Pd₄Se (001) surface (space group P-42₁c), thickness t = 5.6 Å / MACE-MPA-0 (machine-learned potential) / specific surface energy 0.99 J m⁻²
MgZnSe₂ (11-20) surface (space group R3m), thickness t = 6.1 Å / DFT (PBEsol) / specific surface energy 0.47 J m⁻²
Ti5Nb (space group Cm), (010) surface, 7.1 Å film / MACE-MPA-0 (machine-learned potential) / specific surface energy 1.87 J m⁻²
B2 CoAl (110) surface (space group Pm-3m), thickness t = 8.0 Å / DFT (PBEsol) / specific surface energy 2.44 J m⁻²
W (space group Im-3m), (111) surface, 7.3 Å film / MEAM (force field) / specific surface energy 4.02 J m⁻²; vs measured: W (Im-3m): mean surface energy = 3 J/m²
WMoN (space group P2/m), (110) surface, 4.9 Å film / DFT (r2SCAN) / specific surface energy 1.84 J m⁻²
Al₂Ga₂P₂AsSb (010) surface (space group Cm), thickness t = 6.0 Å / DFT (PBEsol) / specific surface energy 0.77 J m⁻²
zinc-blende GaSb (space group F-43m), (110) surface, 4.3 Å film / LAK (remark: doubtful: it includes the strain energy of another functional's geometry) / specific surface energy 0.43 J m⁻²
Ge₂STe (010) surface (space group Cm), thickness t = 11.9 Å / PET-OMat-S (machine-learned potential) / specific surface energy 0.24 J m⁻²
GeSb (001) surface (space group Fm-3m), thickness t = 11.4 Å / optB88-vdW (remark: doubtful: it includes the strain energy of another functional's geometry) / specific surface energy 0.33 J m⁻²
CoPt₃Ni₂ (110) surface (space group P4/mmm), thickness t = 7.5 Å / PET-OMat-S (machine-learned potential) / specific surface energy 2.14 J m⁻²
AgAl (11-20) surface (space group R-3m), thickness t = 7.4 Å / PW91 (remark: doubtful: it includes the strain energy of another functional's geometry) / specific surface energy 0.77 J m⁻²
TaSiC2 (space group R3m), (11-20) surface, 9.6 Å film / optB88-vdW (remark: doubtful: it includes the strain energy of another functional's geometry) / specific surface energy 2.05 J m⁻²
CsCl-type CsH (110) surface (space group Pm-3m), thickness t = 13.6 Å / DFT (r2SCAN) (remark: doubtful: it includes the strain energy of another functional's geometry) / specific surface energy 0.20 J m⁻²
Ga₃AlAs₄ (010) surface (space group Cm), thickness t = 4.1 Å / AM05 (remark: doubtful: it includes the strain energy of another functional's geometry) / specific surface energy 0.54 J m⁻²
Cr₂CO (11-20) surface (space group P-6m2), thickness t = 6.8 Å / AM05 (remark: doubtful: it includes the strain energy of another functional's geometry) / specific surface energy 2.42 J m⁻²
ZnO (110) surface (space group F-43m), thickness t = 11.5 Å / PBE+D4 (remark: doubtful: it includes the strain energy of another functional's geometry) / specific surface energy 1.14 J m⁻²
Heusler LiPd2Ge (space group Fm-3m), (110) surface, 4.2 Å film / PET-OMAD-S (machine-learned potential) / specific surface energy 0.92 J m⁻²
Zr₂NbCN₂ (010) surface (space group Imm2), thickness t = 4.5 Å / PET-MAD-S 1.6 (machine-learned potential) / specific surface energy 1.61 J m⁻²
rock-salt PbTe (space group Fm-3m), (001) surface, 13.1 Å film / DFT (PBE) / specific surface energy 0.14 J m⁻²
WTi₃C₄ (11-20) surface (space group R-3m), thickness t = 6.1 Å / DFT (PBEsol) / specific surface energy 3.60 J m⁻²
TiCrC2 (space group R-3m), (11-20) surface, 8.8 Å film / PET-OMat-S (machine-learned potential) / specific surface energy 2.49 J m⁻²
cubic Li₃Sb (110) surface, thickness t = 18.5 Å / DFT (PBE) / specific surface energy 0.53 J m⁻²
HfTiO₄ (010) surface (space group P2₁2₁2), thickness t = 5.1 Å / rev-vdW-DF2 (remark: doubtful: it includes the strain energy of another functional's geometry) / specific surface energy 1.34 J m⁻²
Pb₅S₄Se (11-20) surface (space group R-3m), thickness t = 8.6 Å / DFT (PBE) / specific surface energy 0.24 J m⁻²
ZrSi₃O₈ (010) surface (space group Cmmm), thickness t = 9.5 Å / SevenNet-l3i5+D3(BJ) (machine-learned potential) / specific surface energy 1.30 J m⁻²
RuPt (11-20) surface (space group P-6m2), thickness t = 9.6 Å / r²SCAN+rVV10 (remark: doubtful: it includes the strain energy of another functional's geometry) / specific surface energy 2.84 J m⁻²
WMo₆ (110) surface (space group C2/m), thickness t = 4.3 Å / PET-OMat-S (machine-learned potential) / specific surface energy 2.86 J m⁻²
delafossite AgAlO₂ (11-20) surface (space group R-3m), thickness t = 7.2 Å / SevenNet-l3i5 (machine-learned potential) / specific surface energy 1.08 J m⁻²
B2 RuSi (110) surface, thickness t = 6.1 Å / DFT (PBE) (remark: doubtful: it includes the strain energy of another functional's geometry) / specific surface energy 1.60 J m⁻²
Pd₂Ni₃ (100) surface (space group C2/m), thickness t = 7.4 Å / DFT (PBEsol) (remark: doubtful: it includes the strain energy of another functional's geometry) / specific surface energy 2.25 J m⁻²
HfVO4 (space group I41md), (110) surface, 4.7 Å film / DFT (PBE) / specific surface energy 0.78 J m⁻²